Simulation summary

Calculations on CuAl₃ intermetallic in I4/mmm with PBEsol yield a density of states within about 0.2 eV of the Fermi level of 0.345 states/eV per atom, a mean Fermi velocity of 12.28 10⁵ m/s, a Drude plasma energy (mean over directions) of 10.44 eV, a Drude plasma energy (in the basal plane) of 10.63 eV, a Drude plasma energy (along c) of 10.04 eV and a resistivity times mean free path, ρλ (mean over directions) of 6.152 10⁻¹⁶ Ω m².